Simulation summary

Crystal & Symmetry & Method & Result \\
\hline
Fe₁₃Co₃ & Pm3̄m, no. 221 & r2SCAN meta-GGA & ρ_calc 8.17 g/cm³; energy relative to competing phases 11 meV per atom; cohesive energy 4.77 eV/atom; density of states at the Fermi energy 0.43 per eV per atom \\
Ti2Sn3O10 & Cmm2 & r2SCAN+rVV10 & ρ_calc 5.97 g/cm³; energy relative to competing phases 30 meV per atom; cohesive energy 5.74 eV/atom \\
As₄Te₃ & R3̄m, no. 166 & r2SCAN+rVV10 & ρ_calc 6.30 g/cm³; energy relative to competing phases 51 meV per atom; cohesive energy 2.78 eV/atom; density of states at the Fermi energy 0.05 per eV per atom \\
struvite-type TlMgAsO₄·6H₂O & - & r2SCAN+rVV10 & ρ_calc 3.30 g/cm³; energy relative to competing phases -1 meV per atom; cohesive energy 3.85 eV/atom \\